Computed values

Within DD-PBE0 on HSE06 geometries, Ti(Hf)-H(i) in hafnium zirconate in Pc (polar orthorhombic phase, Hf and Zr in alternate (001) planes, charge 0, spin 1/2, about C1 symmetry, nucleus: O with 1 Ti at 2.08 Å, 2 Zr at 2.12 to 2.23 Å and 1 Hf at 2.22 Å, 2.08 Å from the atom with the most spin) is found to have an isotropic ¹⁷O HFCC of 2.44 MHz, an anisotropic part b of the ¹⁷O hyperfine interaction (A∥ = a_iso + 2b) of -1.62 MHz, a ¹⁷O C_Q of -1.38 MHz and a net unpaired spin inside the atomic Voronoi polyhedron of 0.007 electrons.

Within rev-vdW-DF2, the band of the wag of NH2 bonded to Mo (one mode per cell) at the reacting site after the step N-MoCl4* + NH3 → N-MoCl3(NH2)* + HCl (earlier: MoCl5 binds at N-H and loses Cl as HCl; one surface proton had also moved) on β-Si3N4(0001) with 6.0 NH2/nm² and 6.0 NH/nm² (cell area 1.5 nm²) (remark: not checked against measurements; the product may have lower forms; less sure, as it couples to atoms that were held) is found to have an infrared intensity I_⊥ (per cell, field perpendicular to the surface plane) of 11 km/mol.